crystal, space group, system, functional, remark, result, experimental value
Mn₂CrO₆, No. 136, "double counting: following, bands: pbesol, kelvin: 600, wavelength: 633", PBEsol+DMFT at 600 K with no U on the anions, "as a metal, which may be false", energy gap of the paramagnetic state in the DFT+DMFT calculation of optical properties 0.0 eV; DMFT reflectance at 633 nm 33 %; optical absorption coefficient α at λ = 633 nm (DMFT) 25.2 per μm; DMFT optical spectral weight below 0.5 eV relative to band theory 9 %; DMFT solar absorptance of a flat metal surface 68 %; visible light transmittance of a 10 nm metal film (DMFT) 48 %, -
trirutile Ta₂VO₆, -, "double counting: following, bands: r2scan, kelvin: 600, wavelength: 633", r2SCAN+DMFT at 600 K with no U on the anions, -, energy gap of the paramagnetic state in the DFT+DMFT calculation of optical properties 2.0 eV; DMFT reflectance at 633 nm 18 %; optical absorption coefficient α at λ = 633 nm (DMFT) 0.0 per μm; DMFT absorption onset (α = 5 μm⁻¹) in the insulating state 2.3 eV; DMFT solar absorptance of an insulating film 200 nm thick 24 %, -
Nb5V4O12, Pmn21, "double counting: following, bands: r2scan, kelvin: 600, wavelength: 633", r2SCAN+DMFT at 600 K with no U on the anions, -, energy gap of the paramagnetic state in the DFT+DMFT calculation of optical properties 1.3 eV; DMFT reflectance at 633 nm 34 %; optical absorption coefficient α at λ = 633 nm (DMFT) 23.3 per μm; DMFT absorption onset (α = 5 μm⁻¹) in the insulating state 1.4 eV; DMFT solar absorptance of an insulating film 200 nm thick 66 %, -
YSnRuO₆, No. 33, "double counting: following, bands: r2scan, kelvin: 600, wavelength: 633", r2SCAN+DMFT at 600 K with no U on the anions, "as a metal, which may be false", energy gap of the paramagnetic state in the DFT+DMFT calculation of optical properties 0.0 eV; DMFT reflectance at 633 nm 23 %; optical absorption coefficient α at λ = 633 nm (DMFT) 7.8 per μm; DMFT optical spectral weight below 0.5 eV relative to band theory 11 %; DMFT solar absorptance of a flat metal surface 78 %; visible light transmittance of a 10 nm metal film (DMFT) 63 %, -
Cr₃O₄, No. 141, "double counting: following, bands: r2scan, kelvin: 600, wavelength: 633", r2SCAN+DMFT at 600 K with no U on the anions, -, energy gap of the paramagnetic state in the DFT+DMFT calculation of optical properties 1.7 eV; DMFT reflectance at 633 nm 21 %; optical absorption coefficient α at λ = 633 nm (DMFT) 4.8 per μm; DMFT absorption onset (α = 5 μm⁻¹) in the insulating state 2.0 eV; DMFT solar absorptance of an insulating film 200 nm thick 39 %, -
FeWO3N, P-1, "double counting: following, bands: pbesol, kelvin: 600, wavelength: 633", PBEsol+DMFT at 600 K with no U on the anions, -, energy gap of the paramagnetic state in the DFT+DMFT calculation of optical properties 1.8 eV; DMFT reflectance at 633 nm 29 %; optical absorption coefficient α at λ = 633 nm (DMFT) 4.7 per μm; DMFT absorption onset (α = 5 μm⁻¹) in the insulating state 2.0 eV; solar absorptance αs of a 200 nm thick film (DMFT) 39 %, -
Ni₂CrVO₆, No. 146, "double counting: following, bands: r2scan, kelvin: 600, wavelength: 633", r2SCAN+DMFT at 600 K with no U on the anions, -, energy gap of the paramagnetic state in the DFT+DMFT calculation of optical properties 1.7 eV; DMFT reflectance at 633 nm 26 %; optical absorption coefficient α at λ = 633 nm (DMFT) 10.8 per μm; DMFT absorption onset (α = 5 μm⁻¹) in the insulating state 1.8 eV; DMFT solar absorptance of an insulating film 200 nm thick 45 %, -
Mn₂PdO₆, No. 60, "double counting: following, bands: pbesol, kelvin: 600, wavelength: 633", PBEsol+DMFT at 600 K with no U on the anions, -, energy gap of the paramagnetic state in the DFT+DMFT calculation of optical properties 0.8 eV; DMFT reflectance at 633 nm 35 %; optical absorption coefficient α at λ = 633 nm (DMFT) 22.1 per μm; DMFT absorption onset (α = 5 μm⁻¹) in the insulating state 0.9 eV; DMFT solar absorptance of an insulating film 200 nm thick 86 %, -
NiO, Fm-3m, "double counting: following, bands: r2scan, kelvin: 600, wavelength: 633", r2SCAN+DMFT at 600 K with no U on the anions, -, energy gap of the paramagnetic state in the DFT+DMFT calculation of optical properties 3.0 eV; DMFT reflectance at 633 nm 11 %; optical absorption coefficient α at λ = 633 nm (DMFT) 0.0 per μm; DMFT absorption onset (α = 5 μm⁻¹) in the insulating state 4.4 eV; solar absorptance αs of a 200 nm thick film (DMFT) 0.0 %, NiO (Fm-3m): band gap = 4.2 eV (probably optical gap)
Mn₂PtO₆, No. 162, "double counting: following, bands: pbesol, kelvin: 600, wavelength: 633", PBEsol+DMFT at 600 K with no U on the anions, -, energy gap of the paramagnetic state in the DFT+DMFT calculation of optical properties 0.7 eV; DMFT reflectance at 633 nm 32 %; optical absorption coefficient α at λ = 633 nm (DMFT) 22.0 per μm; DMFT absorption onset (α = 5 μm⁻¹) in the insulating state 0.9 eV; DMFT solar absorptance of an insulating film 200 nm thick 88 %, -
MnTiO₄, No. 65, "double counting: following, bands: pbesol, kelvin: 600, wavelength: 633", PBEsol+DMFT at 600 K with no U on the anions, -, energy gap of the paramagnetic state in the DFT+DMFT calculation of optical properties 0.8 eV; DMFT reflectance at 633 nm 31 %; optical absorption coefficient α at λ = 633 nm (DMFT) 10.5 per μm; DMFT absorption onset (α = 5 μm⁻¹) in the insulating state 1.8 eV; DMFT solar absorptance of an insulating film 200 nm thick 53 %, -
VO₂, No. 87, "double counting: following, bands: r2scan, kelvin: 600, wavelength: 633", r2SCAN+DMFT at 600 K with no U on the anions, "as a metal, which may be false", energy gap of the paramagnetic state in the DFT+DMFT calculation of optical properties 0.0 eV; DMFT reflectance at 633 nm 17 %; optical absorption coefficient α at λ = 633 nm (DMFT) 16.6 per μm; DMFT optical spectral weight below 0.5 eV relative to band theory 23 %; DMFT solar absorptance of a flat metal surface 78 %; visible light transmittance of a 10 nm metal film (DMFT) 76 %, "VO2 (monoclinic, P21/c): band gap = 0.7 eV (low-temperature semiconducting phase)"
O'3-NaNiO₂, -, "double counting: following, bands: r2scan, kelvin: 600, wavelength: 633", r2SCAN+DMFT at 600 K with no U on the anions, "as a metal, which may be false", energy gap of the paramagnetic state in the DFT+DMFT calculation of optical properties 0.0 eV; DMFT reflectance at 633 nm 22 %, -
V₅O₆, No. 2, "double counting: following, bands: r2scan, kelvin: 600, wavelength: 633", r2SCAN+DMFT at 600 K with no U on the anions, "as a metal, which may be false", energy gap of the paramagnetic state in the DFT+DMFT calculation of optical properties 0.0 eV; DMFT reflectance at 633 nm 19 %; optical absorption coefficient α at λ = 633 nm (DMFT) 17.7 per μm; DMFT optical spectral weight below 0.5 eV relative to band theory 9 %; DMFT solar absorptance of a flat metal surface 77 %; visible light transmittance of a 10 nm metal film (DMFT) 70 %, -
Fe₂O₃, No. 12, "double counting: following, bands: pbesol, kelvin: 600, wavelength: 633", PBEsol+DMFT at 600 K with no U on the anions, -, energy gap of the paramagnetic state in the DFT+DMFT calculation of optical properties 2.7 eV; DMFT reflectance at 633 nm 11 %; optical absorption coefficient α at λ = 633 nm (DMFT) 0.0 per μm; DMFT absorption onset (α = 5 μm⁻¹) in the insulating state 3.0 eV; solar absorptance αs of a 200 nm thick film (DMFT) 8 %, Fe2O3 (phase not stated): band gap = 2.2 eV (bulk)
Cr₁₂O₁₇S, No. 5, "double counting: following, bands: r2scan, kelvin: 600, wavelength: 633", r2SCAN+DMFT at 600 K with no U on the anions, -, energy gap of the paramagnetic state in the DFT+DMFT calculation of optical properties 1.6 eV; DMFT reflectance at 633 nm 27 %; optical absorption coefficient α at λ = 633 nm (DMFT) 7.3 per μm; DMFT absorption onset (α = 5 μm⁻¹) in the insulating state 1.8 eV; DMFT solar absorptance of an insulating film 200 nm thick 46 %, -